Computed values

DFT-r2SCAN gives a Ga atom (bonded to 4 O; 3.52 Å from the defect) at interstitial H (charge -1; as H on metal; nearest metals In at 1.9 Å, Zn at 1.9 Å, In at 2.3 Å, Ga at 3.1 Å and In at 3.3 Å) in underdense amorphous InGaZnO4 of density 4.75 g/cm³ (remark: such values missed their lab check; a learned potential made the glass; usually not the lowest form at this charge; includes a lasting rearrangement of the glass) a gallium-71 quadrupolar coupling C_Q of 8.3 MHz and an asymmetry ηQ of the quadrupole coupling tensor of 0.67.